Simulation summary

DFT (r2SCAN) gives Ba3 Pt1 Te2 [Fddd] an energy of formation of -1.63 eV/atom.

DFT (r2SCAN) predicts that the (011) surface of Cd3ZnO4 [Pmn21] has a surface energy of 0.97 J/m2.

DFT (r2SCAN) gives the As4 O1 S1 Sn6(001) surface [Cm] (remark: on the As side of (001), O next to Sn, H to O) a barrier to splitting adsorbed H2O in r2SCAN of 0.16 eV, a transition-state energy for splitting H2O in r2SCAN of -0.1 eV and an energy of H2O's fragments side by side in r2SCAN of -0.18 eV.

DFT (PBEsol) predicts that Cs1 Na1 O1 [P2_13] has a shear modulus of 11 GPa and a Young's modulus of 29 GPa.

hybrid DFT (HSE06) gives Ba3 Cu2 Ge2 Li4 S12 Si1 [C2] a calculated least direct gap of 3.22 eV.

DFT (r2SCAN) gives Li3CuGa4S8 [P-4] a net moment of 0.00 μB/atom.

r²SCAN+rVV10 gives La3 N1 Te3 [Cmce] an energy of formation of -1.91 eV/atom.

DFT (r2SCAN) predicts that Ir2 O6 Pd1 [P4_2/mnm] has a volume of 10.7 Å³/atom.